Simulation summary

r²SCAN+rVV10 predicts that triclinic C20H10N4O2 (space group P-1) has a mean Bader basin volume (C) of 9.6 Å³, a mean Bader basin volume (H) of 5.2 Å³, a mean Bader basin volume (O) of 16.9 Å³ and a mean Bader basin volume (N) of 17.3 Å³. r²SCAN+rVV10 predicts that triclinic C15H8Br2O3 (space group P-1) has a mean Bader basin volume (C) of 9.7 Å³, a mean Bader basin volume (H) of 6.0 Å³, a mean Bader basin volume (O) of 16.0 Å³ and a mean Bader basin volume (Br) of 38.2 Å³.